Q: What does r2SCAN give for CaZnAl in Pnma?
A: The imaginary part of the interband dielectric function at 3 eV is 11 and the imaginary part of the interband dielectric function at 5 eV is 4.7.

Q: What does r2SCAN give for LaScSi3 in Cmcm?
A: The imaginary part of the interband dielectric function at 3 eV is 12 and the imaginary part of the interband dielectric function at 5 eV is 9.3.

Task: estimate the r2SCAN result for Ti2RhC in R-3m.
Answer: imaginary part of the interband dielectric function at 3 eV 20 and imaginary part of the interband dielectric function at 5 eV 12

Task: estimate the r2SCAN+rVV10 result for LaSnTe in P4/nmm.
Answer: imaginary part of the interband dielectric function at 0.5 eV 12, imaginary part of the interband dielectric function at 0.75 eV 6.7, imaginary part of the interband dielectric function at 1 eV 16, imaginary part of the interband dielectric function at 1.25 eV 9.4, imaginary part of the interband dielectric function at 1.5 eV 5.5 and imaginary part of the interband dielectric function at 2 eV 4.6

Q: What does r2SCAN give for SrAu9Zn3 in C2/m?
A: The imaginary part of the interband dielectric function at 3 eV is 6.0 and the imaginary part of the interband dielectric function at 5 eV is 4.9.

Q: What does r2SCAN give for TbNiSi2 in Cmcm?
A: The imaginary part of the interband dielectric function at 0.5 eV is 37, the imaginary part of the interband dielectric function at 0.75 eV is 21, the imaginary part of the interband dielectric function at 1 eV is 16, the imaginary part of the interband dielectric function at 1.25 eV is 16, the imaginary part of the interband dielectric function at 1.5 eV is 17 and the imaginary part of the interband dielectric function at 2 eV is 18.

Q: What does r2SCAN give for RhNb3Se6 in P6322?
A: The imaginary part of the interband dielectric function at 3 eV is 13 and the imaginary part of the interband dielectric function at 5 eV is 12.

Task: estimate the r2SCAN result for Sr3Y3ScS8 in R-3m.
Answer: imaginary part of the interband dielectric function at 3 eV 0.34 and imaginary part of the interband dielectric function at 5 eV 4.6

Q: What does r2SCAN give for YMg4Zn2 in Cmmm?
A: The imaginary part of the interband dielectric function at 0.5 eV is 58, the imaginary part of the interband dielectric function at 0.75 eV is 39, the imaginary part of the interband dielectric function at 1 eV is 32, the imaginary part of the interband dielectric function at 1.25 eV is 34, the imaginary part of the interband dielectric function at 1.5 eV is 33 and the imaginary part of the interband dielectric function at 2 eV is 25.

Q: What does r2SCAN give for NpNi2Ge2 in I4/mmm?
A: The imaginary part of the interband dielectric function at 3 eV is 9.9 and the imaginary part of the interband dielectric function at 5 eV is 8.9.

Task: estimate the r2SCAN result for PtCuZn3Sn2 in P63/mmc.
Answer: imaginary part of the interband dielectric function at 3 eV 12 and imaginary part of the interband dielectric function at 5 eV 6.5

Q: What does r2SCAN give for Sr4LaAg5 in P4/mmm?
A: The imaginary part of the interband dielectric function at 0.5 eV is 52, the imaginary part of the interband dielectric function at 0.75 eV is 26, the imaginary part of the interband dielectric function at 1 eV is 12, the imaginary part of the interband dielectric function at 1.25 eV is 8.3, the imaginary part of the interband dielectric function at 1.5 eV is 6.6 and the imaginary part of the interband dielectric function at 2 eV is 7.1.

Task: estimate the r2SCAN+rVV10 result for Ba3CaY3Te8 in R-3m.
Answer: imaginary part of the interband dielectric function at 3 eV 7.7 and imaginary part of the interband dielectric function at 5 eV 7.9

Task: estimate the r2SCAN result for Y2VZnN in P4/mmm.
Answer: imaginary part of the interband dielectric function at 0.5 eV 15, imaginary part of the interband dielectric function at 0.75 eV 23, imaginary part of the interband dielectric function at 1 eV 21, imaginary part of the interband dielectric function at 1.25 eV 21, imaginary part of the interband dielectric function at 1.5 eV 23 and imaginary part of the interband dielectric function at 2 eV 20

Task: estimate the r2SCAN result for Eu3S4 in I-43d.
Answer: imaginary part of the interband dielectric function at 0.5 eV 15, imaginary part of the interband dielectric function at 0.75 eV 7.2, imaginary part of the interband dielectric function at 1 eV 2.4, imaginary part of the interband dielectric function at 1.25 eV 4.9, imaginary part of the interband dielectric function at 1.5 eV 3.9 and imaginary part of the interband dielectric function at 2 eV 1.0

Task: estimate the r2SCAN result for VSi in P213.
Answer: imaginary part of the interband dielectric function at 0.5 eV 54, imaginary part of the interband dielectric function at 0.75 eV 38, imaginary part of the interband dielectric function at 1 eV 33, imaginary part of the interband dielectric function at 1.25 eV 29, imaginary part of the interband dielectric function at 1.5 eV 27 and imaginary part of the interband dielectric function at 2 eV 19